When an O atom (neighbours Ga at 1.86 Å (which has 4 O), Ga at 1.89 Å (5 O), In at 2.13 Å (4 O); 3.47 Å from the defect) at interstitial H (charge -1; as H on metal; nearest metals Ga at 1.6 Å, In at 1.9 Å, Ga at 2.9 Å, Ga at 3.3 Å and In at 3.6 Å) in amorphous oxide of In and Ga in the atomic ratio 1:2 is calculated with LAK ΔSCF on r2SCAN geometries (remark: not checked against measurements; a learned potential made the glass; usually not the lowest form at this charge; without the cell's charged background, about 0.2 eV higher per unit of positive charge), the O 1s core-level shift (CLS) from the mean O binding energy in the pristine film is 0.32 eV.
We ran rev-vdW-DF2 on the reaction AlH(CH3)2* → AlH(CH3)* + CH3* on Al/Ir-terminated IrAl(110) precovered with 7.8 CH3 per nm² (1.02 nm² cell) (remark: this method missed its lab check on clean surfaces' barriers; the saddle has no imaginary mode on a rigid slab; the surface itself rearranges; the layer rearranges into a higher form than its reference, and a lower one may exist; the clean surface was searched harder than the layer; it binds differently on the clean surface) and found that its change in transition-state energy from the clean surface, with both energies relative to the gas is 3.65 eV.
When the surface reaction CH$_{3}$CH$_{2}$OH_ads → CH$_{3}$CHOH_ads + H_ads on Ru(0001) with 5.9 × 10¹⁴ cm⁻² of preadsorbed Cl (1.02 nm² cell) is calculated with rev-vdW-DF2, the d$_{TS}$(C-H), breaking bond is 1.58 angstrom, the imaginary frequency of the transition state (magnitude, rigid slab) is 910 1/cm, the q$_{Bader}$(ads) at the TS is -0.08 e and the ΔZPE‡ (forward) is -0.19 eV.
When a-SiO$_{2}$ (1 OH : 6 Si) with a single Y interstitial (charge +3, mean over cells' lowest sites) is calculated with DFT (r2SCAN) (remark: the glass is a bond-switching model), the Bader charge of Y is 2.39 e and the total magnetisation is 0.0 Bohr magnetons.